DFT results

crystal & case & theory & remark & result \\
\hline
H diffusion into the Pt(111) surface & the most weakly bound atom of an adsorbed layer of 14.8 H atoms/nm² (7 per cell), with the others left on the surface, from its most stable site up to 2.15 Å deep to that 2.15 to 4.3 Å deep & BEEF-vdW on rescaled rev-vdW-DF2 geometries & not checked against measurements & overall barrier (without zero-point energy) 0.17 eV \\
hydroxylated α-cristobalite SiO$_2$(101) (4.9 OH/nm², single silanols) & etch step (*O)3SiCl + HF(g) → (*O)2SiClF + *OH (HF breaking the Si-O back bond), 1.63 nm² cell & r2SCAN+rVV10 & charges from the smooth valence density & total Bader charge of the atoms that came from the gas (at the transition state) -0.10 e; total Bader charge of the atoms that came from the gas (with the products adsorbed) -0.16 e \\